Calculated properties

Compound  Space group  System  Method  Remark  Result
monoclinic ZrO2  P21/c  C on O's site next to Sc on Zr's site, in its lowest form at each charge  hybrid DFT (HSE06)  the pair may not be bound; its two charges lie on unlike sites or axes; not checked against measurements  charge-state transition level (+/3-) referenced to the VBM 3.36 eV; pressure coefficient of ε(+1/-3) − E$_V$ 9 meV/GPa; pressure coefficient of the depth of the (+1/-3) charge transition level below the conduction band edge -13 meV/GPa
amorphous gallium-zinc oxide (1:2 Ga:Zn)  -  O atom (bonded to 1 Ga and 3 Zn; 2.24 Å from the defect) at interstitial H (charge -1; as a hydroxyl; nearest metals Zn at 2.2 Å, Zn at 2.4 Å, Zn at 2.4 Å, Zn at 2.4 Å and Zn at 2.7 Å)  LAK on r²SCAN geometries  such values missed their lab check; a learned potential made the glass; metals trap two of the electrons, and in HSE06 such forms are almost never as stable as charge +1; includes a lasting rearrangement of the glass  nuclear quadrupole coupling constant C_Q of ¹⁷O -2.48 MHz
CF$_2$C(O)O on Rh(100)  -  -  rev-vdW-DF2  -  shortest interfacial O–Rh bond, adsorbate O to surface Rh 2.10 Å; shortest interfacial C–Rh bond, adsorbate C to surface Rh 2.05 Å; length of the longest O-C bond within the adsorbed species 1.32 Å; C–C bond length in the adsorbate 1.51 Å; length of the C–F bond in the adsorbed state 1.36 Å
clean Si(111) 2×2, adatom/rest-atom reconstructed  -  C atom (in CH3; bonded to 3 H, and to Si of the surface; one of 2 alike) of reacted InMe3 (split into CH3In (on Si) and 2 × CH3 (on Si)), 0.65 nm⁻² coverage  r²SCAN ΔSCF on r²SCAN+rVV10 geometries  its lab check passed, but had no case like this; the real surface's full reconstruction is left out; other products may be lower  C 1s core-level binding energy (CLBE, from the surface's pre-adsorption vacuum level, aligned to one measured peak) 288.67 eV
first activated complex in the rupture of the Ga-N bond of the GaN model cluster GaF$_2$(H$_2$O)-NHGa(OH)$_2$(H$_2$O) by the F⁻ anion in aqueous medium  -  3 further explicit waters, etchant at 1 mol/L, a path on which the metal first binds the new group; at this point: Ga-F forms  ωB97M-V/SMD//B3LYP-D4  -  WBI of the Ga–N bond to the leaving group 0.54; net atomic charge of the gallium centre from intrinsic atomic orbitals 1.41 e; IAO charge on the leaving N -0.96 e; Wiberg index of the developing Ga···F bond 0.09
ZnInGaO4  R3m  Pb on In's site, ordered model, charge +1, no free-carrier scattering, averaged over directions  PBEsol (partly with r²SCAN force constants) + T-matrix and Boltzmann transport  the same calculation in r2SCAN missed its lab check on dopants that give free carriers; the defect's scattering is probably a little low; the real, disordered material conducts heat much less well  defect concentration for a 10% reduction in lattice thermal conductivity at 300 K 8e+19 per cm³
adsorbed Ni atom on an isolated MoS$_2$ monolayer (2H polytype) with both in-plane lattice constants expanded by 2%  -  -  r²SCAN+rVV10  not checked against measurements  E^f[D^0] with fcc Ni as the Ni reservoir 1.49 eV
4H-SiC  -  O at an interstitial site adjacent to the Si vacancy, h configuration on the Si sublattice, M(q = 0) = 0 μ_B, M(q = -1) = 1 μ_B  DFT (r2SCAN)  the same atoms are lower as another defect; the spin is unsure; may be a broken-symmetry spin state  mass-weighted structural difference ΔQ = (Σ m$_i$ ΔR_i²)^½ between charge states 0 and -1 1.39 amu^½ Å; maximum ionic displacement between the 0 and -1 charge states 0.29 Å
hydroxylated bixbyite In2O3(111), with 3.4 bridging OH per nm²  -  reaction O-H* + InMe2Cl → O-InMeCl* + CH4 (first ligand exchange), 1.78 nm² cell  HSE06-D3(BJ)//r²SCAN+rVV10  r2SCAN+rVV10 missed its lab check on barriers; a higher saddle may lie on the way  activation barrier relative to the adsorbed state 1.46 eV; saddle-point energy relative to the separated reactants -0.78 eV; E$_a$,rev (from adsorbed products) 1.58 eV
Mo  No. 229  H_i–S_Mo defect pair, supercell size: 108 sites  PBEsol on rescaled r²SCAN geometries  not checked against measurements; only an order of magnitude, with no vibrational entropy  equilibrium log₁₀[c$_{pair}$/(c$_1$ c$_2$)] in dilute solution at 100 °C (c$_1$ and c$_2$ for unpaired atoms, all concentrations per host atom) 5.1; equilibrium log₁₀[c$_{pair}$/(c$_1$ c$_2$)] in dilute solution at 400 °C (c$_1$ and c$_2$ for unpaired atoms, all concentrations per host atom) 2.8
amorphous oxide with a metal composition of In:Ga:Zn = 4:1:1  -  In atom (bonded to 4 O and 1 H; to 5 O without the defect; 1.87 Å from the defect) at an O vacancy holding one H (charge -1; as H on metal; the missing O was bonded to 2 In, 1 Ga and 1 Zn; nearest metals In at 1.7 Å, Ga at 1.8 Å, Zn at 2.3 Å, In at 2.5 Å and Zn at 3.8 Å)  DFT (r2SCAN)  such values missed their lab check, which had only other elements; a learned potential made the glass; metals trap two of the electrons, and in HSE06 such forms are almost never as stable as charge +1  ¹¹⁵In quadrupolar coupling constant C_Q 300 MHz; EFG tensor asymmetry 0.55
amorphous In-Ga-Zn oxide (In:Ga:Zn = 3:2:1)  -  Ga atom (bonded to 4 O; 3.21 Å from the defect) at an O vacancy holding one H (charge +1; as H on metal; the missing O was bonded to 1 In, 1 Ga and 1 Zn; nearest metals Ga at 1.8 Å, Zn at 1.9 Å, In at 2.3 Å, Ga at 3.2 Å and Ga at 3.5 Å)  DFT (r2SCAN)  not checked against measurements; a learned potential made the glass; without the cell's charged background, about 0.2 eV higher per unit of positive charge; with the core hole its sign may differ  initial-state Ga 1s core-level binding energy shift relative to the Ga average in the defect-free film 0.29 eV; Ga 1s binding energy shift without final-state effects, relative to the same atom in the absence of the defect 0.01 eV